crystal & case & theory & remark & κ$_{lat}$ perpendicular to c at 300 K [W/(m·K)] & c-axis lattice thermal conductivity κ$_{L}$ at 300 K [W/(m·K)] \\
\hline
4H-silicon carbide & iridium on the carbon site, 4H polytype, quasicubic carbon site, +1 charge state, defect density 1 × 10²⁰ cm⁻³, without phonon-electron scattering & PBEsol (partly with r2SCAN force constants) + T-matrix and Boltzmann transport & the same calculation in r2SCAN missed its lab check on dopants that give free carriers; the defect's scattering is probably a little low; from a small supercell, whose images affect the defect strongly & 133 & 117 \\